Computed values

tetragonal Zn4Y5Ca [P4/mmm] was studied in DFT-r2SCAN, where its 4d orbital population per Y atom (occupied states) equals 2.4, its mean energy of the filled yttrium 4d states measured from the Fermi level equals -1.51 eV, its 3d orbital population per Zn atom (occupied states) equals 9.9 and its mean energy of the filled zinc 3d states measured from the Fermi level equals -7.17 eV. tetragonal InPt4Ba2As3 [P-4m2] was studied in DFT-r2SCAN, where its N(EF) including spin-orbit coupling equals 0.56 per eV per atom. Within DFT-r2SCAN, cubic Ti4CdCu3O12 [Im-3] is found to have a shear modulus μ of 112 GPa, an E-modulus of 288 GPa, a Poisson ratio (ν) of 0.29, a mass density of 5.66 g/cm^3, an inverse volume compressibility of 232 GPa and an AU of 0.11. triclinic TiAlCa2Si2O9F [P1] was studied in DFT-r2SCAN, where its C24 equals 36.9 GPa, its C25 equals 10.8 GPa, its C26 equals -21.6 GPa, its C34 equals -0.3 GPa, its C35 equals 3.6 GPa and its C36 equals -4.2 GPa. tetragonal Au4MnZr [P4/mmm] was studied in DFT-r2SCAN, where its resistivity × MFP, worst axis equals 18.3 ×10⁻¹⁶ Ω m² and its spin polarization of the current equals 47 %. Y3ZnTe2 [Immm] was studied in r2SCAN+rVV10, where its resistivity × MFP, worst axis equals 32.1 ×10⁻¹⁶ Ω m². Within r2SCAN+U, Ni2Mn3O8 [C2/m] is found to have a formation energy relative to the convex hull of 29 meV/atom and a mass density of 5.26 g/cm^3. Sc4PdPt2Au [R-3m] was studied in DFT-r2SCAN, where its bulk modulus B equals 133 GPa. The 193Ir Mössbauer spectrum of orthorhombic IrNiLa2 [Amm2] was studied in DFT-r2SCAN, where its isomer shift at Ir nuclei with respect to a metallic Ir absorber equals 2.49 mm/s. triclinic CrZnSiO5 [P-1] was studied in r2SCAN+U, where its electron m* at 5° relative to the c axis equals 1.2 mₑ, its effective electron mass at 27° to the [111] direction equals 1.4 mₑ and its effective electron mass at 2° to the [1−10] direction equals 22 mₑ. Within DFT-r2SCAN, cubic Pt5Co24 [I-43m] is found to have a shortest Co–Co distance of 2.26 Å and a closest Co–Pt contact distance of 2.56 Å. Within r2SCAN+U+rVV10, KNiIrBr6 [P312] is found to have a formation energy relative to the convex hull of 39 meV/atom, a mass density of 4.83 g/cm^3 and a DFT+SOC formation energy of -0.792 eV atom⁻¹. monoclinic BiPbBS4 [P21] was studied in r2SCAN+rVV10, where its hole effective mass along the a axis equals 0.88 mₑ, its hole effective mass along b equals 2.0 mₑ and its effective hole mass along the ab-plane normal equals 6.3 mₑ. Within DFT-r2SCAN, CaBi4O9 [P2/c] is found to have a C44 of 46.5 GPa, a C55 of 49.8 GPa, a C66 of 22.0 GPa, a C15 of -6.9 GPa, a C25 of 1.3 GPa and a C35 of -7.2 GPa. Within DFT-r2SCAN, tetragonal Ir3Ti2Sc [P4/mmm] is found to have a L* of 79, a CIELAB a* (+ red, − green) of 1, a b* of 3 and a chroma C* of 3. rhombohedral CsSn2As3O12 [R-3c] was studied in DFT-r2SCAN, where its electron density-of-states effective mass equals 0.35 mₑ, its NC (300 K) equals 5.1e+18 cm⁻³, its CB1–CB2 separation equals 1.93 eV, its mh* equals 14 mₑ, its hole DOS effective mass equals 11 mₑ and its 300 K effective density of valence-band states NV equals 9.1e+20 cm⁻³.